DFT results

At the DD-PBE0 on HSE06 geometries level, Hf on Al's site next to Hf on Al's site in theta-Al2O3 (C2/m) (charge +1, spin 1/2, on the Al site with 6 O at a mean 1.93 Å and the Al site with 6 O at a mean 1.93 Å, about Cs symmetry, nucleus: O with 1 Al at 1.74 Å and 2 Hf at 2.07 Å, 2.07 Å from the atom with the most spin) shows an isotropic ¹⁷O hyperfine constant A<sub>iso</sub> of 2.56 MHz, a ¹⁷O anisotropic hfi parameter (A∥ − a)/2 of -8.21 MHz, a ¹⁷O quadrupole coupling constant of -1.49 MHz and a net unpaired spin inside the atomic Voronoi polyhedron of 0.084 electrons.
According to DFT-HSE06, the Os<sub>Hf</sub> defect in monoclinic HfO<sub>2</sub> (P2<sub>1</sub>/c) (charge 0, spin 1, about C1 symmetry, nucleus: O with 3 Hf at 2.07 to 2.13 Å, 2.71 Å from the atom with the most spin) has an isotropic ¹⁷O hyperfine constant A<sub>iso</sub> of -12.7 MHz, a ¹⁷O anisotropic hfi parameter (A∥ − a)/2 of -3.62 MHz, a ¹⁷O quadrupole coupling constant of 1.53 MHz, a nuclear quadrupole coupling asymmetry η of 0.45, a net unpaired spin inside the atomic Voronoi polyhedron of 0.048 electrons and a net s-electron spin within the atom's projector augmented-wave sphere of 0.003 electrons.